Simulation summary

L12 SnNi$_{3}$ ((001) plane strained biaxially by +3%, remaining dimensions unchanged) was studied in PBEsol (remark: without LO-TO splitting), where its top optical phonon equals 233 cm⁻¹.

monoclinic ordered In₀.₅Al₀.₂₅Ga₀.₂₅P₀.₇₅As₀.₂₅ (Cm) (+1% biaxial (010) strain at constant perpendicular cell length) was studied in r2SCAN (remark: without LO-TO splitting), where its top optical phonon equals 389 cm⁻¹.

MoVW$_{2}$ (Fm$\bar{3}$m) was studied in r2SCAN (remark: without LO-TO splitting), where its top optical phonon equals 294 cm⁻¹.

ScLuCsF$_{7}$ (Amm2) was studied in PBEsol (remark: without LO-TO splitting), where its top optical phonon equals 506 cm⁻¹.

Within PBEsol, enargite-type copper(I) tetrathiophosphate (remark: without LO-TO splitting) is found to have a top optical phonon of 491 cm⁻¹. In experiments on Cu3PS4 (Pmn21), the highest zone-centre phonon is 539 cm⁻¹ (298 K, A' mode, IR and Raman).

Within SevenNet-0+D3(BJ) (machine-learned potential), beta-HfBaP$_{2}$O$_{8}$ (remark: without LO-TO splitting) is found to have a top optical phonon of 1151 cm⁻¹.

Cr3Si-type PtTi$_{3}$ ((111)-plane biaxial strain: +2%) was studied in PET-OMAD-S (machine-learned potential) (remark: without LO-TO splitting), where its top optical phonon equals 305 cm⁻¹.

Within HSE06, GaMnV (I4mm) (+0.75% [001] uniaxial strain) (remark: without LO-TO splitting) is found to have a top optical phonon of 398 cm⁻¹.